{"compound": "(100)-oriented HfMoGe surface", "space_group": "Pnma, #62", "system": "10.4 Å film", "method": "HSE12s", "work function φ [eV]": 3.14}
{"compound": "Fe2CoNi", "space_group": "R3m", "system": "(11-20) surface, 6.2 Å film", "method": "GGA-PBEsol", "remark": "doubtful: the cells may differ in a second way, such as a distortion that only some of them made, so their differences needn't come from the stated change", "work function φ [eV]": 4.32}
{"compound": "(0001)-oriented Hf6In2N surface", "space_group": "P-3m1, #164", "system": "5.1 Å film", "method": "vdW-DF3-opt2", "work function φ [eV]": 4.42}
{"compound": "(010)-oriented Zr3TaN2 surface", "space_group": "Cmcm, #63", "system": "11.0 Å film", "method": "GGA-PBEsol", "work function φ [eV]": 3.65}
{"compound": "BaPdInSn2", "system": "(100) thin film, about 10 Å thick (on the ordered crystal's own axes)", "method": "HSE", "work function φ [eV]": 3.61}
{"compound": "(311)-oriented cubic Pt3Al surface", "system": "3.5 Å film", "method": "GGA-PBEsol", "remark": "doubtful: the cells may differ in a second way, such as a distortion that only some of them made, so their differences needn't come from the stated change", "work function φ [eV]": 5.22}
{"compound": "(110)-oriented MgLa2 surface", "space_group": "P4/mmm, #123", "system": "7.9 Å film", "method": "GGA-PBEsol", "work function φ [eV]": 3.21}
{"compound": "(010)-oriented CoNi2Te2 surface", "space_group": "Ibam, #72", "system": "15.5 Å film", "method": "GGA-PBEsol", "work function φ [eV]": 4.30}
{"compound": "MgYAl4", "space_group": "Immm", "system": "(100) surface, 4.5 Å film", "method": "r²SCAN", "work function φ [eV]": 4.18}
{"compound": "(110)-oriented AgCu5 surface", "space_group": "P4/mmm, #123", "system": "5.6 Å film", "method": "LDA", "work function φ [eV]": 4.70}
{"compound": "(0001)-oriented CoPt2Al4 surface", "space_group": "R-3m, #166", "system": "13.5 Å film", "method": "GGA-PBEsol", "remark": "doubtful", "work function φ [eV]": 4.28}
{"compound": "Sr", "space_group": "Im-3m", "system": "(111) surface, 13.5 Å film", "experimental value": "Sr (phase not stated): work function 2.59 eV (polycrystal, less well substantiated, thermionic)", "method": "GGA-PBEsol", "work function φ [eV]": 2.50}
{"compound": "(100)-oriented Au2In surface", "space_group": "Cmc2_1, #36", "system": "8.8 Å film", "method": "r²SCAN", "remark": "doubtful: the cells may differ in a second way, such as a distortion that only some of them made, so their differences needn't come from the stated change", "work function φ [eV]": 4.40}
{"compound": "(11-20)-oriented VMoC surface", "space_group": "P3m1, #156", "system": "4.4 Å film", "method": "GGA-PBEsol", "work function φ [eV]": 3.92}
{"compound": "(10-10)-oriented Mo2PtC surface", "space_group": "P-3m1, #164", "system": "5.0 Å film", "method": "r2SCAN+SOC", "work function φ [eV]": 4.29}
{"compound": "MgZnBi", "system": "neutral Zn vacancy defect in a sheet, 24-atom cell", "method": "WC", "remark": "doubtful", "work function φ [eV]": 4.08}
{"compound": "(100)-oriented Mg2YIn3 surface", "space_group": "Cmmm, #65", "system": "6.8 Å film", "method": "HSE", "work function φ [eV]": 3.67}
{"compound": "(110)-oriented AuCuSi surface", "space_group": "F-43m, #216", "system": "6.1 Å film", "method": "r2SCAN+rVV10+SOC", "work function φ [eV]": 4.76}
{"compound": "CoSn", "system": "(10-10) thin film, about 10 Å thick, with Pb for the outermost Sn", "method": "PBEsol+SOC", "work function φ [eV]": 4.15}
{"compound": "(001)-oriented Pd4Te surface", "space_group": "P-42_1c, #114", "system": "8.6 Å film", "method": "GGA-PBEsol", "work function φ [eV]": 4.75}
{"compound": "Ca5Zn4Ge", "system": "(110) thin film, about 10 Å thick (on the ordered crystal's own axes), with Mg for the outermost Ca", "method": "GGA-PBEsol", "work function φ [eV]": 3.73}
{"compound": "(010)-oriented Sr2PdAuIn4 surface", "space_group": "Amm2, #38", "system": "4.6 Å film", "method": "HSE", "work function φ [eV]": 3.31}
{"compound": "YRuSi", "space_group": "P4/nmm", "system": "(100) surface, 10.4 Å film", "method": "r2SCAN+SOC", "work function φ [eV]": 3.66}
{"compound": "(110)-oriented TiTa surface", "space_group": "P4/mmm, #123", "system": "8.2 Å film", "method": "HSE03", "work function φ [eV]": 3.48}